Computed values

Calculations on Ga-substituted Si3Ge (P-4m2, 6.25% of Ge atoms replaced, dopant density 7.5×10²⁰ cm⁻³) (atomically ordered alloy, neutral dopants on a regular lattice, r2SCAN cell of the dopant-free crystal, SOC off) with HSE06 on r²SCAN geometries (remark: not checked against measurements) yield a Fermi level below the valence band edge of 0.287 eV and a Fermi level below the conduction band edge of 1.116 eV.
With DFT (r2SCAN), we obtain for tetragonal molybdenum disilicide [I4/mmm] (C11b, tension ∥ [100], all other σij = 0) a transverse strain (perpendicular to the load and to [010], at 1% tensile strain) of -0.1 %, a transverse strain (perpendicular to the load and to [010], at 2.5% tensile strain) of -0.3 %, a transverse strain (perpendicular to the load and to [010], at 5% tensile strain) of -0.6 %, a transverse strain (perpendicular to the load and to [010], at 7.5% tensile strain) of -0.9 %, a transverse strain (perpendicular to the load and to [010], at 10% tensile strain) of -1.1 % and a transverse strain (perpendicular to the load and to [010], at 12.5% tensile strain) of -1.4 %.